Relaxed structures from a DFT study of interstitial C at the C core of the 90° Shockley partial in SiC (F-43m)

They can include metastable forms and reference structures, such as a clean host or a free molecule. Learned potentials proposed many of the starting structures, and made any amorphous part.

The defect in the perfect supercell (C289Si288, charge +2), relaxed in r2SCAN:
577
Lattice="16.0065 -15.0911 0 16.0065 15.0911 0 0 0 12.3218" pbc="T T T"
C 16.007 -13.204 0.001
Si 17.782 -12.578 0.002
C 12.451 -10.689 0
C 17.787 -10.691 0
Si 14.228 -10.061 0
Si 19.558 -10.065 0.003
C 8.893 -8.176 0
C 14.23 -8.176 0
C 19.561 -8.175 0
Si 10.672 -7.55 0.001
Si 16.005 -7.546 0
Si 21.32 -7.538 0.017
C 10.672 -5.665 0.001
C 16.007 -5.66 0
C 21.338 -5.651 0.004
Si 7.114 -5.039 0.001
Si 12.45 -5.039 0.001
Si 17.78 -5.027 0.001
Si 23.095 -4.975 0.037
C 7.114 -3.153 0.001
C 12.452 -3.153 0.001
C 17.784 -3.143 0
C 23.113 -3.111 0.01
C 28.457 -3.137 0
Si 3.558 -2.52 0.001
Si 8.893 -2.534 0.003
Si 14.228 -2.521 0.001
Si 19.558 -2.507 0.002
Si 24.898 -2.49 0.007
C 3.556 -0.632 0
C 8.895 -0.646 0.004
C 14.229 -0.633 0.001
C 19.562 -0.624 0
C 24.898 -0.615 0.002
C 30.235 -0.626 0
Si 0.001 0.001 0.001
Si 5.333 -0.013 0.001
Si 10.679 -0.037 0.011
Si 16.007 -0.002 0
Si 21.338 0.012 0.002
Si 26.679 0.012 0.002
C 10.686 1.847 0.024
C 5.335 1.879 0
C 16.005 1.886 0
C 21.34 1.894 0.001
C 26.678 1.893 0.001
Si 7.11 2.494 0.005
Si 12.458 2.502 0.005
Si 17.785 2.517 0
Si 23.119 2.522 0.001
Si 28.457 2.519 0.001
C 7.114 4.391 0.001
C 12.447 4.399 0
C 17.783 4.402 0
C 23.119 4.405 0
Si 8.882 5.009 0.009
Si 14.234 5.027 0.002
Si 19.564 5.032 0
Si 24.899 5.031 0.001
C 14.228 6.916 0.004
C 19.562 6.917 0.001
Si 16.014 7.548 0.002
Si 21.342 7.544 0.001
Si 10.676 7.565 0.008
C 10.671 9.443 0.001
C 16.007 9.433 0.002
C 21.341 9.429 0.001
Si 12.458 10.074 0.004
Si 17.789 10.061 0.001
C 17.785 11.946 0.001
Si 14.233 12.583 0.001
Si 15.117 -12.576 1.541
C 15.119 -10.69 1.54
C 20.453 -10.692 1.54
Si 11.561 -10.061 1.54
Si 16.894 -10.062 1.541
C 11.562 -8.177 1.54
C 16.896 -8.175 1.54
C 22.231 -8.175 1.541
Si 8.004 -7.549 1.541
Si 13.339 -7.55 1.54
Si 18.666 -7.543 1.543
C 8.004 -5.664 1.541
C 13.341 -5.665 1.54
C 18.671 -5.658 1.541
C 24.007 -5.651 1.543
Si 9.783 -5.04 1.541
Si 15.115 -5.033 1.54
Si 20.44 -5.02 1.546
Si 25.788 -5.015 1.546
C 9.784 -3.154 1.542
C 4.446 -3.147 1.541
C 15.118 -3.147 1.54
C 20.449 -3.137 1.542
C 25.786 -3.135 1.541
Si 6.225 -2.524 1.541
Si 11.564 -2.532 1.544
Si 16.893 -2.514 1.54
Si 22.22 -2.491 1.549
Si 27.569 -2.505 1.542
C 0.89 -0.629 1.54
C 6.225 -0.635 1.54
C 11.567 -0.646 1.547
C 16.895 -0.628 1.54
C 22.227 -0.614 1.543
C 27.567 -0.624 1.54
Si 2.667 -0.003 1.541
Si 8.004 -0.015 1.542
Si 13.342 -0.009 1.542
Si 18.672 0.005 1.54
Si 24.007 0.013 1.542
Si 29.347 0.005 1.541
C 2.668 1.885 1.54
C 8.005 1.878 1.541
C 13.341 1.883 1.543
C 18.673 1.889 1.54
C 24.009 1.894 1.541
C 29.346 1.888 1.54
Si 4.443 2.509 1.542
Si 9.783 2.5 1.546
Si 15.121 2.512 1.542
Si 20.451 2.522 1.54
Si 25.788 2.521 1.541
C 9.782 4.399 1.539
C 15.115 4.401 1.541
C 20.451 4.405 1.54
C 25.789 4.403 1.541
Si 6.218 5.024 1.545
Si 11.562 5.029 1.541
Si 16.898 5.031 1.541
Si 22.231 5.033 1.54
C 11.557 6.919 1.537
C 16.894 6.917 1.541
C 22.23 6.917 1.54
Si 18.676 7.546 1.541
Si 13.342 7.551 1.543
C 13.338 9.435 1.54
C 18.674 9.431 1.541
Si 15.122 10.065 1.541
Si 20.454 10.057 1.541
C 15.117 11.949 1.54
Si 16.898 12.576 1.541
Si 24.001 -7.537 1.561
C 16.007 -13.205 3.081
Si 17.784 -12.578 3.081
C 12.451 -10.69 3.081
C 17.786 -10.691 3.081
Si 14.228 -10.062 3.081
Si 19.559 -10.063 3.081
C 8.893 -8.176 3.081
C 14.229 -8.177 3.081
C 19.562 -8.175 3.081
Si 10.672 -7.55 3.081
Si 16.003 -7.547 3.081
Si 21.332 -7.541 3.081
C 10.673 -5.666 3.081
C 16.006 -5.661 3.081
C 21.339 -5.656 3.081
Si 7.115 -5.037 3.081
Si 12.451 -5.04 3.081
Si 17.778 -5.027 3.081
Si 23.111 -5.015 3.081
C 12.454 -3.156 3.081
C 7.115 -3.149 3.081
C 17.783 -3.143 3.081
C 23.117 -3.133 3.081
C 28.455 -3.14 3.081
Si 3.558 -2.519 3.081
Si 8.894 -2.527 3.081
Si 14.229 -2.521 3.081
Si 19.556 -2.507 3.081
Si 24.896 -2.501 3.081
C 3.558 -0.631 3.081
C 8.895 -0.637 3.081
C 14.231 -0.633 3.081
C 19.561 -0.623 3.081
C 24.897 -0.621 3.081
C 30.235 -0.627 3.081
Si 0.001 0.001 3.081
Si 5.335 -0.008 3.081
Si 10.674 -0.015 3.08
Si 16.008 -0.001 3.081
Si 21.336 0.015 3.081
Si 26.677 0.008 3.081
C 5.336 1.882 3.081
C 10.674 1.88 3.08
C 16.007 1.886 3.081
C 21.339 1.896 3.081
C 26.677 1.89 3.081
Si 7.112 2.505 3.081
Si 12.453 2.51 3.08
Si 17.786 2.517 3.081
Si 23.119 2.523 3.081
Si 28.456 2.517 3.081
C 7.115 4.398 3.081
C 12.447 4.402 3.08
C 17.783 4.403 3.081
C 23.119 4.405 3.081
Si 8.891 5.023 3.08
Si 14.23 5.03 3.081
Si 19.564 5.033 3.081
Si 24.899 5.032 3.081
C 8.896 6.915 3.081
C 14.225 6.918 3.081
C 19.562 6.918 3.081
Si 16.009 7.548 3.081
Si 21.343 7.545 3.081
Si 10.675 7.553 3.081
C 10.67 9.437 3.081
C 16.006 9.433 3.081
C 21.342 9.43 3.081
Si 12.453 10.069 3.081
Si 17.788 10.061 3.081
C 17.785 11.947 3.081
Si 14.23 12.581 3.081
Si 15.117 -12.576 4.62
C 15.119 -10.69 4.621
C 20.453 -10.692 4.621
Si 11.561 -10.061 4.621
Si 16.894 -10.062 4.62
C 11.562 -8.177 4.621
C 16.896 -8.175 4.621
C 22.231 -8.175 4.62
Si 8.004 -7.549 4.62
Si 13.339 -7.55 4.621
Si 18.666 -7.543 4.618
Si 24.001 -7.537 4.601
C 8.004 -5.664 4.62
C 13.341 -5.665 4.621
C 18.671 -5.658 4.62
C 24.007 -5.651 4.618
Si 9.783 -5.04 4.62
Si 15.115 -5.033 4.621
Si 20.44 -5.02 4.615
Si 25.788 -5.015 4.615
C 9.784 -3.154 4.619
C 4.446 -3.147 4.62
C 15.118 -3.147 4.621
C 20.449 -3.137 4.619
C 25.786 -3.135 4.62
Si 6.225 -2.524 4.62
Si 11.564 -2.532 4.617
Si 16.893 -2.514 4.621
Si 22.22 -2.491 4.612
Si 27.569 -2.505 4.619
C 0.89 -0.629 4.621
C 6.225 -0.635 4.621
C 11.567 -0.646 4.614
C 16.895 -0.628 4.621
C 22.227 -0.614 4.618
C 27.567 -0.624 4.621
Si 2.667 -0.003 4.62
Si 8.004 -0.015 4.619
Si 13.342 -0.009 4.619
Si 18.672 0.005 4.621
Si 24.007 0.013 4.619
Si 29.347 0.005 4.62
C 2.668 1.885 4.621
C 8.005 1.878 4.62
C 13.341 1.883 4.618
C 18.673 1.889 4.621
C 24.009 1.894 4.62
C 29.346 1.888 4.621
Si 4.443 2.509 4.619
Si 9.783 2.5 4.615
Si 15.121 2.512 4.62
Si 20.451 2.522 4.621
Si 25.788 2.521 4.62
C 9.782 4.399 4.622
C 15.115 4.401 4.62
C 20.451 4.405 4.621
C 25.789 4.403 4.621
Si 6.218 5.024 4.616
Si 11.562 5.029 4.62
Si 16.898 5.031 4.62
Si 22.231 5.033 4.621
C 11.557 6.919 4.624
C 16.894 6.917 4.62
C 22.231 6.917 4.621
Si 18.676 7.546 4.62
Si 13.342 7.551 4.619
C 13.338 9.435 4.621
C 18.674 9.431 4.62
Si 15.122 10.065 4.62
Si 20.454 10.057 4.62
C 15.117 11.949 4.621
Si 16.898 12.576 4.62
Si 21.32 -7.538 6.144
Si 23.095 -4.975 6.124
Si 10.679 -0.037 6.15
C 10.686 1.847 6.137
C 16.007 -13.204 6.161
Si 17.782 -12.578 6.16
C 12.451 -10.689 6.161
C 17.787 -10.691 6.161
Si 14.228 -10.061 6.161
Si 19.558 -10.065 6.159
C 8.893 -8.176 6.161
C 14.23 -8.176 6.161
C 19.561 -8.175 6.161
Si 10.672 -7.55 6.161
Si 16.005 -7.546 6.161
C 10.672 -5.665 6.16
C 16.007 -5.66 6.161
C 21.338 -5.651 6.157
Si 7.114 -5.039 6.16
Si 12.45 -5.039 6.16
Si 17.78 -5.027 6.16
C 7.114 -3.153 6.16
C 12.452 -3.153 6.16
C 17.784 -3.143 6.161
C 23.113 -3.111 6.151
C 28.457 -3.137 6.161
Si 3.558 -2.52 6.16
Si 8.893 -2.534 6.159
Si 14.228 -2.521 6.16
Si 19.558 -2.507 6.16
Si 24.897 -2.49 6.154
C 3.556 -0.632 6.161
C 8.895 -0.646 6.157
C 14.229 -0.633 6.16
C 19.562 -0.624 6.161
C 24.898 -0.615 6.159
C 30.235 -0.626 6.161
Si 0.001 0.001 6.16
Si 5.333 -0.013 6.16
Si 16.007 -0.002 6.161
Si 21.338 0.012 6.16
Si 26.679 0.012 6.159
C 5.335 1.879 6.161
C 16.005 1.886 6.161
C 21.34 1.894 6.161
C 26.678 1.893 6.16
Si 7.11 2.494 6.156
Si 12.458 2.502 6.156
Si 17.785 2.516 6.161
Si 23.119 2.522 6.16
Si 28.457 2.519 6.16
C 7.114 4.391 6.16
C 12.447 4.399 6.161
C 17.783 4.402 6.161
C 23.119 4.405 6.161
Si 8.882 5.008 6.152
Si 14.234 5.027 6.159
Si 19.564 5.032 6.161
Si 24.899 5.031 6.161
C 8.893 6.92 6.167
C 14.228 6.916 6.158
C 19.562 6.917 6.161
Si 16.014 7.547 6.159
Si 21.343 7.544 6.161
Si 10.676 7.565 6.153
C 10.671 9.443 6.16
C 16.007 9.433 6.16
C 21.341 9.429 6.161
Si 12.458 10.074 6.157
Si 17.789 10.061 6.16
C 17.785 11.946 6.16
Si 14.233 12.583 6.16
Si 23.904 -7.405 7.523
Si 15.119 -12.574 7.701
C 15.12 -10.689 7.701
C 20.455 -10.691 7.702
Si 11.561 -10.06 7.701
Si 16.895 -10.061 7.701
C 11.562 -8.176 7.701
C 16.898 -8.174 7.702
C 22.235 -8.172 7.705
Si 13.339 -7.549 7.701
Si 18.669 -7.542 7.702
C 8.003 -5.665 7.701
C 13.34 -5.663 7.701
C 18.674 -5.657 7.701
C 23.992 -5.574 7.673
Si 9.783 -5.042 7.701
Si 15.116 -5.033 7.701
Si 20.443 -5.017 7.698
Si 25.799 -4.98 7.682
C 4.444 -3.151 7.701
C 9.783 -3.155 7.7
C 15.118 -3.146 7.701
C 20.452 -3.136 7.7
C 25.789 -3.116 7.699
Si 6.223 -2.532 7.7
Si 11.563 -2.533 7.7
Si 16.893 -2.514 7.701
Si 22.222 -2.491 7.698
Si 27.574 -2.492 7.698
C 0.889 -0.629 7.701
C 6.221 -0.645 7.7
C 11.563 -0.646 7.698
C 16.895 -0.629 7.701
C 22.229 -0.615 7.7
C 27.569 -0.616 7.7
Si 2.666 -0.006 7.7
Si 8.001 -0.039 7.697
Si 13.341 -0.012 7.7
Si 18.672 0.004 7.701
Si 24.008 0.015 7.7
Si 29.349 0.01 7.7
C 2.666 1.884 7.7
C 8.002 1.853 7.698
C 13.338 1.88 7.7
C 18.672 1.889 7.701
C 24.009 1.894 7.701
C 29.348 1.891 7.701
Si 9.803 2.414 7.665
Si 4.438 2.503 7.697
Si 15.12 2.511 7.701
Si 20.451 2.521 7.701
Si 25.789 2.522 7.701
C 9.81 4.304 7.653
C 15.115 4.4 7.701
C 20.451 4.404 7.701
C 25.789 4.404 7.701
Si 6.221 5.01 7.688
Si 11.575 5.009 7.705
Si 16.899 5.03 7.701
Si 22.231 5.032 7.701
C 11.555 6.919 7.702
C 16.894 6.916 7.701
C 22.23 6.916 7.701
Si 18.677 7.545 7.701
Si 24.01 7.541 7.701
Si 13.366 7.552 7.694
C 13.343 9.439 7.7
C 18.673 9.43 7.701
Si 15.13 10.068 7.699
Si 20.453 10.055 7.701
C 15.119 11.951 7.701
Si 16.9 12.577 7.7
C 16.009 -13.201 9.242
Si 17.784 -12.576 9.242
C 12.452 -10.688 9.242
C 17.789 -10.688 9.242
Si 14.229 -10.06 9.242
Si 19.561 -10.061 9.242
C 8.893 -8.176 9.242
C 14.23 -8.176 9.242
C 19.569 -8.172 9.242
Si 10.672 -7.55 9.242
Si 16.005 -7.545 9.242
Si 21.329 -7.527 9.242
C 10.672 -5.665 9.242
C 16.008 -5.66 9.242
C 21.341 -5.648 9.242
Si 7.114 -5.041 9.242
Si 12.45 -5.039 9.242
Si 17.781 -5.027 9.242
Si 23.096 -4.98 9.242
C 7.113 -3.155 9.242
C 12.451 -3.153 9.242
C 17.785 -3.142 9.242
C 23.117 -3.116 9.242
C 28.468 -3.113 9.242
Si 3.554 -2.527 9.242
Si 8.893 -2.538 9.242
Si 14.228 -2.522 9.242
Si 19.559 -2.507 9.242
Si 24.898 -2.488 9.242
C 3.548 -0.642 9.242
C 8.893 -0.65 9.242
C 14.228 -0.633 9.242
C 19.562 -0.624 9.242
C 24.899 -0.614 9.242
C 30.24 -0.618 9.242
Si 0.004 0.005 9.242
Si 5.322 -0.035 9.242
Si 10.676 -0.039 9.242
Si 16.006 -0.002 9.242
Si 21.338 0.012 9.242
Si 26.68 0.014 9.242
C 5.308 1.849 9.242
C 10.675 1.853 9.241
C 16.005 1.885 9.242
C 21.34 1.893 9.242
C 26.679 1.894 9.242
Si 7.072 2.415 9.242
Si 12.456 2.495 9.241
Si 17.785 2.516 9.242
Si 23.119 2.522 9.242
Si 28.458 2.52 9.242
C 7.062 4.306 9.241
C 12.45 4.392 9.241
C 17.783 4.402 9.242
C 23.12 4.405 9.242
Si 8.895 4.51 9.241
Si 14.237 5.026 9.242
Si 19.564 5.032 9.242
Si 24.899 5.031 9.242
C 8.898 6.247 9.241
C 14.228 6.916 9.242
C 19.561 6.916 9.242
C 8.888 7.486 9.242
Si 16.016 7.547 9.242
Si 21.342 7.543 9.242
Si 10.88 7.683 9.242
C 16.007 9.432 9.242
C 21.341 9.428 9.242
C 10.703 9.514 9.242
Si 12.496 10.113 9.242
Si 17.789 10.059 9.242
C 17.782 11.943 9.242
Si 14.243 12.594 9.242
Si 15.119 -12.574 10.782
C 15.12 -10.689 10.782
C 20.456 -10.691 10.781
Si 11.561 -10.06 10.782
Si 16.895 -10.061 10.782
C 11.562 -8.176 10.782
C 16.898 -8.174 10.781
C 22.235 -8.171 10.778
Si 13.339 -7.549 10.782
Si 18.669 -7.542 10.782
C 8.003 -5.665 10.782
C 13.34 -5.664 10.782
C 18.674 -5.657 10.782
C 23.992 -5.574 10.811
Si 9.783 -5.042 10.782
Si 15.116 -5.033 10.782
Si 20.443 -5.017 10.785
Si 25.799 -4.98 10.802
C 4.444 -3.151 10.782
C 9.783 -3.155 10.783
C 15.118 -3.146 10.782
C 20.452 -3.136 10.783
C 25.789 -3.116 10.784
Si 6.223 -2.532 10.783
Si 11.563 -2.533 10.783
Si 16.893 -2.514 10.782
Si 22.222 -2.491 10.785
Si 27.574 -2.492 10.785
C 0.889 -0.628 10.782
C 6.221 -0.645 10.783
C 11.563 -0.646 10.785
C 16.895 -0.628 10.782
C 22.229 -0.615 10.783
C 27.569 -0.616 10.783
Si 2.666 -0.006 10.783
Si 8.001 -0.039 10.786
Si 13.341 -0.012 10.783
Si 18.672 0.004 10.782
Si 24.008 0.015 10.783
Si 29.349 0.01 10.783
C 2.666 1.884 10.783
C 8.002 1.853 10.785
C 13.338 1.88 10.783
C 18.672 1.889 10.782
C 24.009 1.894 10.782
C 29.348 1.891 10.782
Si 9.803 2.414 10.818
Si 4.438 2.503 10.786
Si 15.12 2.511 10.782
Si 20.451 2.521 10.782
Si 25.789 2.522 10.782
C 9.809 4.304 10.829
C 15.115 4.4 10.782
C 20.451 4.404 10.782
C 25.789 4.404 10.782
Si 6.221 5.01 10.795
Si 11.575 5.009 10.778
Si 16.899 5.03 10.782
Si 22.231 5.032 10.782
C 11.555 6.919 10.781
C 16.894 6.916 10.782
C 22.23 6.916 10.782
Si 18.677 7.545 10.782
Si 24.01 7.541 10.782
Si 13.366 7.552 10.789
C 13.343 9.439 10.783
C 18.673 9.43 10.782
Si 15.13 10.068 10.784
Si 20.453 10.055 10.782
C 15.119 11.951 10.782
Si 16.9 12.577 10.783
Si 23.904 -7.405 10.96
C 8.893 6.92 12.317
